{"compound": "Hf1 S3 Se1 Sn2 Te2", "system": "2D form", "method": "r²SCAN", "density of states within about 0.4 eV of the Fermi level [states/eV per atom]": 0.206}
{"compound": "SnSi2Ge3", "space_group": "I-4m2", "method": "HSE06@PBE", "computed widest gap near the Fermi level [eV]": 0.763, "computed gap between filled and empty levels [eV]": 0.763}